compound & case & method & remark & result \\
\hline
an isolated pair of neutral Kr and Xe atoms & lowest electronic state found, relative to the separate atoms & scalar-relativistic PBE0 & the same calculation in r2SCAN missed its lab check on noble gases' repulsion below 80 eV & energy relative to the separated atoms at R = 3.5 Å 0.097 eV; energy relative to the separated atoms at R = 3.75 Å 0.034 eV \\
reaction Sc(Me-amd)2* + H* → Sc(Me-amd)* + HMe-amd* on Al/Sc-terminated Al3Sc(111) & HMe-amd: N,N'-dimethylacetamidine, Me-amd: N,N'-dimethylacetamidinate & rev-vdW-DF2 & this method missed its lab check & E$_{TS}$ − E$_{IS}$, with the reactants adsorbed separately as the initial state 2.10 eV \\
gaseous HfCl4(CO) & name: carbonyltetrachlorohafnium & binary-encounter-Bethe (BEB) theory on Hartree-Fock orbitals with an ωB97M-V threshold & not checked against measurements; Hartree-Fock's electronic state may differ from DFT's & electron-impact total ionization cross section (TICS) at 12 eV 0.0843 Å²; electron-impact total ionization cross section (TICS) at 15 eV 1.53 Å²; electron-impact total ionization cross section (TICS) at 20 eV 5.78 Å²; electron-impact total ionization cross section (TICS) at 30 eV 11.6 Å²; electron-impact total ionization cross section (TICS) at 50 eV 16.5 Å²; electron-impact total ionization cross section (TICS) at 70 eV 17.6 Å² \\
an adatom of Se on free-standing monolayer GaSe & - & dielectric-dependent range-separated hybrid r2SCAN & the same atoms are lower as another defect; such values missed their lab check & (+1/0) level relative to the valence band maximum 0.66 eV; (+1/0) level's depth below the conduction band minimum 3.08 eV; (+1/0) charge transition level relative to the vacuum level -6.13 eV; (0/−1) level relative to the valence band maximum 3.18 eV; (0/−1) level's depth below the conduction band minimum 0.56 eV; (0/-1) charge transition level relative to the vacuum level -3.61 eV \\